Simulation summary

Compound, Symmetry, Theory, Remark, "E_mix (ref. Ag₅SbS₄ and Ag₅PS₄, both Cmc21) [meV/atom]"
monoclinic Ag₁₀SbPS₈, No. 8, SCAN, doubtful: it includes the strain energy of another functional's geometry, 2.914